Calculated properties

When orthorhombic Nb$_{3}$TiCN$_{2}$ in Immm is calculated with HSE06, the calculated band gap is 0.00 eV.
We ran HISS on tetragonal CuAgHgSiTe$_{4}$ in I$\bar{4}$ and found that its calculated band gap is 1.01 eV.
We ran HSE06 on tetragonal Y$_{3}$Pt$_{2}$Zn in P4/mmm and found that its calculated band gap is 0.00 eV.
We ran DD-RSH-CAM on hexagonal KIBr$_{2}$ in P6$_{3}$/mmc and found that its calculated band gap is 4.52 eV.
We ran HSE06 on tetragonal CsIF in I4/mmm (on the lattice of CsBrF) and found that its calculated band gap is 3.42 eV.
We ran HSE12s+SOC on Y2In2S in R-3m (-1% biaxial strain in the (0001) plane) and found that its calculated band gap is 0.00 eV.
When trigonal Hf$_{3}$ZrSe$_{5}$Te$_{3}$ in P3m1 (on the lattice of Hf3TiSe5Te3) is calculated with r²SCAN+rVV10, the calculated band gap is 0.00 eV.
When Y5Si2O12 in C2/m is calculated with optB88-vdW, the calculated band gap is 0.00 eV.
When tetragonal CaSc$_{2}$In$_{3}$ in P4/mmm is calculated with HISS, the calculated band gap is 0.00 eV.
When tetragonal NaLiSe in P4/nmm is calculated with HSE06@PBE, the calculated band gap is 3.43 eV.
When orthorhombic AlBN$_{2}$ in Pmc2$_{1}$ is calculated with LDA, the calculated band gap is 4.10 eV.
We ran HSEsol on Ti4Zn in I4/mmm (remark: doubtful: it relaxed to a cell whose proportions differ from the given one's by over 8%) and found that its calculated band gap is 0.00 eV.
We ran r²SCAN0 on monoclinic ZnCdSn$_{2}$P$_{2}$As$_{2}$ in C2 (+2% uniaxial strain along [001]) and found that its calculated band gap is 1.61 eV.
When rhombohedral KTbS$_{2}$ in R$\bar{3}$m is calculated with r²SCAN, the calculated band gap is 1.29 eV.
When trigonal InGa$_{5}$As$_{6}$ in P31m is calculated with evGW@r²SCAN, the calculated band gap is 1.25 eV.
When orthorhombic Au$_{6}$CdAg in Cmmm is calculated with PBEsol, the calculated band gap is 0.00 eV.
Experiment gives unstrained Bi2Ti4O11 (monoclinic, C2/c) an optical gap of 3.24 eV (powder, UV-Vis diffuse reflectance). We ran PBEsol on Bi2Ti4O11 in C2/m (+1% uniaxial strain along [010], other dimensions held) and found that its calculated band gap is 2.09 eV.
We ran HSEsol on orthorhombic Ag$_{3}$Cu$_{2}$ in Fmmm and found that its calculated band gap is 0.00 eV.
When orthorhombic Ca$_{2}$SnSe$_{2}$S in Imm2 is calculated with rSCAN, the calculated band gap is 1.51 eV.
In the lab, unstrained Ag (Fm-3m) shows a band gap of 0 eV (a metal, no gap). We ran PBEsol on fcc silver (-1.5% biaxial strain in the (111) plane) and found that its calculated band gap is 0.00 eV.
We ran HSE06 on tetragonal MgHgZn$_{2}$Te$_{4}$ in P$\bar{4}$m2 and found that its calculated band gap is 1.59 eV.
When rhombohedral ScGaN$_{2}$ in R$\bar{3}$m (at 7.5 GPa) is calculated with HSE06, the calculated band gap is 2.60 eV.
When orthorhombic SrCaHgF$_{6}$ in Imm2 is calculated with HSE06, the calculated band gap is 5.06 eV.
When tetragonal Ca$_{4}$Zr$_{3}$O$_{10}$ in I4/mmm is calculated with HSE06, the calculated band gap is 4.71 eV.
When monoclinic disodium cyanamide (Na$_{2}$CN$_{2}$) in C2/m is calculated with HISS+SOC, the calculated band gap is 5.18 eV.
When Sr3CaH8 in I4/mmm is calculated with HSE06, the calculated band gap is 1.50 eV.
We ran PBEsol+D3(BJ) on cubic lutetium pyrogermanate and found that its calculated band gap is 3.31 eV.
When rhombohedral TlGaCl$_{6}$ in R$\bar{3}$ is calculated with DD-RSH-CAM, the calculated band gap is 3.04 eV.
When rhombohedral Ga$_{3}$Al$_{2}$P$_{4}$Sb in R3m is calculated with LC-ωPBE, the calculated band gap is 4.75 eV.
We ran rSCAN on rhombohedral niobium gallium carbide (Nb$_{2}$GaC) in R3m and found that its calculated band gap is 0.00 eV.
When monoclinic Ag$_{2}$B$_{2}$TeS$_{2}$Se in C2 (+1.2% biaxial strain in the (001) plane) is calculated with RS-DDH, the calculated band gap is 1.90 eV.
When Ca2CdCuGa6 in C222 is calculated with PBEsol, the calculated band gap is 0.00 eV.